Q: What does r2SCAN give for BaSn2 (P-3m1, trigonal)?
A: The crystal density is 5.77 g/cm³, the energy relative to competing phases is -51 meV per atom, the E_coh is 3.55 eV/atom and the density of states at the Fermi energy is 0.04 per eV per atom.